{"formula": "WMoSeTe3", "sg": "P2_1/m, monoclinic", "case": "sheet, N = 2 layers", "xc": "HSE06@PBE", "conduction band minimum below the vacuum level [eV]": 3.6}
{"formula": "(010)-oriented YScInN3 surface", "sg": "Imm2, orthorhombic", "case": "7.0-Å-thick slab", "xc": "PBEsol", "conduction band minimum below the vacuum level [eV]": 2.8}
{"formula": "ordered GeS0.5Se0.5", "sg": "Pmc2_1, orthorhombic", "case": "sheet, 1 monolayer", "xc": "r²SCAN", "conduction band minimum below the vacuum level [eV]": 3.2}
{"formula": "(11-20)-oriented ordered In0.5Ga0.5N surface", "sg": "R3m, rhombohedral", "case": "8.5-Å-thick slab", "xc": "PBE", "conduction band minimum below the vacuum level [eV]": 4.6}
{"formula": "(11-20)-oriented Ga4P2AsSb surface", "sg": "R3m, rhombohedral", "case": "6.1-Å-thick slab", "xc": "PBE+D3", "conduction band minimum below the vacuum level [eV]": 4.7}
{"formula": "(11-20)-oriented B2NP surface", "sg": "R3m, rhombohedral", "case": "7.2-Å-thick slab", "xc": "PBE", "conduction band minimum below the vacuum level [eV]": 4.7}
{"formula": "Ga6Te3Se2S", "case": "sheet", "xc": "HSE06@PBE", "remark": "doubtful", "conduction band minimum below the vacuum level [eV]": 3.9}
{"formula": "(010)-oriented K2PtS2 surface", "sg": "Immm, orthorhombic", "case": "10.3-Å-thick slab", "xc": "HSE06@PBE", "conduction band minimum below the vacuum level [eV]": 3.5}
{"formula": "(11-20)-oriented MgSnN2 surface", "sg": "P3m1, trigonal", "case": "5.2-Å-thick slab", "xc": "HSE03", "conduction band minimum below the vacuum level [eV]": 4.8}
{"formula": "Bi2InSbTe6", "case": "neutral Sb antisite on the Bi site (site 1 of 2) in a sheet, 20-atom supercell", "xc": "PBE+D3", "remark": "doubtful", "conduction band minimum below the vacuum level [eV]": 4.9}
{"formula": "(11-20)-oriented SnGe4C surface", "sg": "P3m1, trigonal", "case": "3.9-Å-thick slab", "xc": "PBE", "conduction band minimum below the vacuum level [eV]": 4.2}
{"formula": "(11-20)-oriented ordered Mg0.5Zn0.5O surface", "sg": "P3m1, trigonal", "case": "6.5-Å-thick slab", "xc": "PBEsol", "conduction band minimum below the vacuum level [eV]": 3.5}
{"formula": "Ag2BrI", "sg": "R3m", "case": "(11-20) surface, 6.7 Å film", "xc": "PBEsol", "conduction band minimum below the vacuum level [eV]": 3.8}
{"formula": "In6Te3SeS2", "case": "sheet", "xc": "PBEsol", "remark": "doubtful", "conduction band minimum below the vacuum level [eV]": 4.4}
{"formula": "GaSb", "case": "(110) film, about 11 Å thick, with As for the outermost Sb", "xc": "PBE", "conduction band minimum below the vacuum level [eV]": 4.3}
{"formula": "InSbSe3", "case": "sheet", "xc": "r2SCAN+D3(BJ)", "remark": "doubtful", "conduction band minimum below the vacuum level [eV]": 5.1}